Q: What does PET-OMat-S (machine-learned potential) give for Ba2LiAuAs2 (space group P-6m2) (-1% biaxial strain in the (10-10) plane)?
A: The volume is 27.6 A^3/atom.

Task: estimate the DSH+SOC result for NaAgC2 (space group P4/mmm).
Answer: calculated energy band gap 3.03 eV

Task: estimate the DFT-PBEsol result for SrRuTeO6 (space group P312) (-2.4% uniaxial strain along [0001]).
Answer: volume 13.9 A^3/atom

Q: What does vdW-DF-C09 give for K2CaGeO4 (space group I-4) (remark: doubtful)?
A: The direction-averaged hole mass mh (harmonic mean) is 5.398 m₀.

Task: estimate the DFT-PBEsol result for BaAl2AgGe (space group I4mm).
Answer: bulk modulus B 63 GPa

Task: estimate the DFT (LDA) result for PdRh2 (space group I4/mmm).
Answer: ΔHf 0.06 eV atom⁻¹

Q: What does DFT-PBEsol give for Ag2ZnSnS2Se2 (space group Fmm2) (remark: without LO-TO splitting)?
A: The highest optical phonon frequency at Γ is 307 cm-1.

Q: What does EV93 give for Li2AgPSe4 (space group I-42m) (remark: doubtful)?
A: The electron band mass is 0.58 m₀.

Task: estimate the HISS+SOC result for Ba2InPO6 (space group Fm-3m).
Answer: calculated energy band gap 3.57 eV

Task: estimate the DFT-r2SCAN result for KSr2O6I (space group R-3) (-1.5% biaxial strain in the (11-20) plane) (remark: without LO-TO splitting).
Answer: highest optical phonon frequency at Γ 723 cm-1

Task: estimate the WC result for CsNCO (space group R3m).
Answer: ΔHf -1.05 eV atom⁻¹

Q: What does DFT-HSE06 give for InGa4PSb4 (space group I-4) (on the lattice of InAl4PSb4)?
A: The mean nearest-neighbour distance is 2.552 Å and the average of the 4 shortest interatomic distances from the Ga site is 2.604 Å.

Q: What does mBEEF give for Ga5Al3Sb4As4 (space group Amm2) (-1.5% uniaxial strain along [100])?
A: The calculated energy band gap is 0.55 eV.

Task: estimate the DFT-r2SCAN result for PbSe2 (space group P42/mnm).
Answer: volume 31.0 A^3/atom

Q: What does PBEsol+DMFT give for ScPtNiZn (space group I-4m2)?
A: The largest local d moment surviving at long times in the paramagnet is 0.048 μB, the max. d-shell μ_inst is 0.978 μB and the quasi-particle mass in units of the bare band mass is 1.094.

Task: estimate the DFT (LDA) result for HfMnPtRh (space group F-43m).
Answer: volume 15.2 A^3/atom